We ran LAK on r2SCAN geometries on an In atom (bonded to 5 O; 3.70 Å from the defect) at interstitial H (charge +1; as a hydroxyl; nearest metals Ga at 2.4 Å, Ga at 2.5 Å, Ga at 2.8 Å, Ga at 2.8 Å and In at 3.2 Å) in a-In–Ga–Zn–O with cation ratio In:Ga:Zn = 2:3:1 (remark: such values missed their lab check, which had only other elements; a learned potential made the glass) and found that its ¹¹⁵In C_Q is -102 MHz.
When an In atom (bonded to 6 O at 2.09 to 2.44 Å) in amorphous ternary oxide containing indium and zinc in a mole ratio of 1 to 3 (pristine, quenched model 4) is calculated with HSE06 on r2SCAN geometries (remark: such values missed their lab check, which had only other elements; a learned potential made the glass; the sign means little, as η is near 1), the ¹¹⁵In C_Q is -208 MHz.
We ran HSE06 on r2SCAN geometries on an In atom (bonded to 5 O at 2.04 to 2.21 Å) in a-InGaZnO₄ at a low density of 4.75 g/cm³ (pristine, quenched model 1) (remark: such values missed their lab check, which had only other elements; a learned potential made the glass) and found that its ¹¹⁵In C_Q is 295 MHz.
When an In atom (bonded to 6 O; 2.55 Å from the defect) at an O vacancy holding two H (charge +2; as one H on metal and a hydroxyl; the missing O was bonded to 3 In; nearest metals In at 1.8 Å, In at 2.5 Å, In at 2.7 Å, Zn at 3.3 Å and In at 3.5 Å) in a-In–Ga–Zn–O with cation ratio In:Ga:Zn = 3:1:1 is calculated with DFT-r2SCAN (remark: such values missed their lab check, which had only other elements; a learned potential made the glass), the ¹¹⁵In C_Q is 95 MHz and the asymmetry parameter η of the electric field gradient tensor is 0.74.
We ran DFT-r2SCAN on an In atom (bonded to 5 O; 2.64 Å from the defect) at an O vacancy (charge +2; the missing O was bonded to 4 In; nearest metals In at 2.2 Å, In at 2.5 Å, In at 2.6 Å, In at 2.6 Å and In at 3.7 Å) in a-In–Ga–Zn–O with cation ratio In:Ga:Zn = 10:1:1 (remark: such values missed their lab check, which had only other elements; a learned potential made the glass; the sign means little, as η is near 1) and found that its ¹¹⁵In C_Q is -241 MHz and its asymmetry parameter η of the electric field gradient tensor is 0.93.
We ran HSE06 on r2SCAN geometries on an In atom (bonded to 5 O; 2.23 Å from the defect) at an O vacancy (charge +2; the missing O was bonded to 3 In and 1 Zn; nearest metals Zn at 2.1 Å, In at 2.2 Å, In at 2.8 Å, In at 2.9 Å and Ga at 3.1 Å) in a-In–Ga–Zn–O with cation ratio In:Ga:Zn = 2:1:1 (remark: such values missed their lab check, which had only other elements; a learned potential made the glass; includes a lasting rearrangement of the glass) and found that its ¹¹⁵In C_Q is 244 MHz.
When an In atom (bonded to 6 O; 3.79 Å from the defect) at interstitial H (charge +1; as a hydroxyl; nearest metals Zn at 2.3 Å, In at 2.6 Å, In at 2.6 Å, Zn at 2.6 Å and In at 2.9 Å) in amorphous ternary oxide containing indium and zinc in a mole ratio of 2 to 1 is calculated with LAK on r2SCAN geometries (remark: such values missed their lab check, which had only other elements; a learned potential made the glass; the sign means little, as η is near 1), the ¹¹⁵In C_Q is 125 MHz.
When an In atom (bonded to 6 O; 2.62 Å from the defect) at interstitial H (charge +1; as a hydroxyl; nearest metals Zn at 2.3 Å, Zn at 2.4 Å, In at 2.6 Å, In at 2.6 Å and In at 2.8 Å) in a-In–Ga–Zn–O with cation ratio In:Ga:Zn = 3:1:2 is calculated with DFT-r2SCAN (remark: such values missed their lab check, which had only other elements; a learned potential made the glass), the ¹¹⁵In C_Q is 238 MHz and the asymmetry parameter η of the electric field gradient tensor is 0.35.
When an In atom (bonded to 5 O; 3.98 Å from the defect) at interstitial H (charge -1; as H on metal; nearest metals In at 1.9 Å, In at 1.9 Å, Zn at 2.8 Å, Zn at 2.9 Å and In at 3.1 Å) in amorphous ternary oxide containing indium and zinc in a mole ratio of 5 to 1 is calculated with HSE06 on r2SCAN geometries (remark: such values missed their lab check, which had only other elements; a learned potential made the glass; usually not the lowest form at this charge; includes a lasting rearrangement of the glass), the ¹¹⁵In C_Q is 198 MHz.
We ran HSE06 on r2SCAN geometries on an In atom (bonded to 5 O; to 6 O without the defect; 2.06 Å from the defect) at an O vacancy (charge +2; the missing O was bonded to 3 In; nearest metals In at 2.1 Å, In at 2.1 Å, In at 2.3 Å, In at 3.5 Å and In at 3.6 Å) in amorphous In₂O₃ (remark: such values missed their lab check, which had only other elements; a learned potential made the glass; includes a lasting rearrangement of the glass) and found that its ¹¹⁵In C_Q is 234 MHz.
When an In atom (bonded to 5 O; 3.65 Å from the defect) at interstitial H (charge -1; as a hydroxyl; nearest metals In at 2.4 Å, Zn at 2.5 Å, In at 2.5 Å, In at 2.8 Å and In at 2.9 Å) in a-In–Ga–Zn–O with cation ratio In:Ga:Zn = 4:1:1 is calculated with DFT-r2SCAN (remark: such values missed their lab check, which had only other elements; a learned potential made the glass; metals trap two of the electrons, and in HSE06 such forms are almost never as stable as charge +1; includes a lasting rearrangement of the glass), the ¹¹⁵In C_Q is 250 MHz and the asymmetry parameter η of the electric field gradient tensor is 0.55.
We ran LAK on r2SCAN geometries on an In atom (bonded to 5 O; 2.77 Å from the defect) at an O vacancy (charge 0; the missing O was bonded to 1 In, 1 Ga and 1 Zn; nearest metals Ga at 1.4 Å, Zn at 1.5 Å, In at 2.8 Å, Ga at 3.3 Å and Zn at 3.5 Å) in a-In–Ga–Zn–O with cation ratio In:Ga:Zn = 1:1:4 (remark: such values missed their lab check, which had only other elements; a learned potential made the glass) and found that its ¹¹⁵In C_Q is -104 MHz.
We ran HSE06 on r2SCAN geometries on an In atom (bonded to 6 O; 3.63 Å from the defect) at an O vacancy (charge +2; the missing O was bonded to 2 In, 1 Ga and 1 Zn; nearest metals Ga at 2.0 Å, In at 2.1 Å, In at 2.5 Å, Zn at 2.6 Å and Zn at 3.2 Å) in a-In–Ga–Zn–O with cation ratio In:Ga:Zn = 4:2:3 (remark: such values missed their lab check, which had only other elements; a learned potential made the glass) and found that its ¹¹⁵In C_Q is 170 MHz.
When an In atom (bonded to 6 O; to 5 O without the defect; 3.84 Å from the defect) at an O vacancy (charge 0; the missing O was bonded to 4 In; nearest metals In at 1.7 Å, In at 1.9 Å, In at 2.1 Å, In at 2.6 Å and Zn at 3.2 Å) in a-In–Ga–Zn–O with cation ratio In:Ga:Zn = 5:1:3 is calculated with HSE06 on r2SCAN geometries (remark: such values missed their lab check, which had only other elements; a learned potential made the glass; it may ionize in a larger cell), the ¹¹⁵In C_Q is -170 MHz.
When an In atom (neighbours O at 2.13, 2.14, 2.17, 2.22 and 2.24 Å; nearest metal Zn at 3.18 Å; 2.02 Å from the defect) at an O vacancy (charge +2; the missing O was bonded to 2 In and 1 Ga; nearest metals Ga at 2.0 Å, In at 2.0 Å, In at 2.9 Å, In at 3.4 Å and Ga at 3.5 Å) in a-In–Ga–Zn–O with cation ratio In:Ga:Zn = 1:2:1 is calculated with DFT-r2SCAN (remark: such values missed their lab check, which had only other elements; a learned potential made the glass; includes a lasting rearrangement of the glass), the ¹¹⁵In C_Q is -156 MHz and the asymmetry parameter η of the electric field gradient tensor is 0.72.
We ran HSE06 on r2SCAN geometries on an In atom (with a share of the trapped electrons; neighbours O at 2.16, 2.18, 2.20, 2.22 and 2.33 Å; nearest metal Zn at 3.13 Å; 1.8 Å from the defect) at an O vacancy (charge 0; the missing O was bonded to 2 In and 1 Ga; nearest metals In at 1.7 Å, In at 1.8 Å, Ga at 2.4 Å, In at 3.0 Å and Ga at 3.4 Å) in a-In–Ga–Zn–O with cation ratio In:Ga:Zn = 3:2:1 (remark: such values missed their lab check, which had only other elements; a learned potential made the glass) and found that its ¹¹⁵In C_Q is -157 MHz and its asymmetry parameter η of the electric field gradient tensor is 0.72.